| Crystal | Symmetry | System | Functional | Average DOS within approximately ±0.4 eV of the Fermi level [states/eV per atom] |
|---|---|---|---|---|
| TiWCoPt | Pmmm | neutral V_Ti defect, supercell of 32 atoms | HSE06 | 0.656 |